DFT results

bare α-Al2O3(0001), surface Al atom (bonded to 5 O; 1.5 Å below the adsorbate-free surface's top heavy atom) beside reacted SiI4 (split into I3Si (on Al and O) and I (on Al)), coverage 0.73 per nm² / r²SCAN ΔSCF on r²SCAN+rVV10 geometries (remark: its lab check passed, but had no case like this; its calibration, in a metal, may not carry over; other products may be lower) / core-level Al 2p3/2 binding energy (from the vacuum level of the adsorbate-free surface, calibrated to one measured line): 79.06 eV
bare NiAl(110) surface, surface Al atom (bonded to 6 Ni and 4 Al, and to Zn of the adsorbate; level with the adsorbate-free surface's top heavy atom) beside reacted ZnMe2 (split into CH3Zn (on Al and Ni) and CH3 (on Al and Ni)), adsorbate coverage of 1.08 per nm² / PBEsol ΔSCF on r²SCAN+rVV10 geometries (remark: its lab check passed, but had no case like this; its calibration, in a metal, may not carry over; other products may be lower) / core-level Al 2p3/2 binding energy (from the Fermi level, calibrated to one measured line): 72.39 eV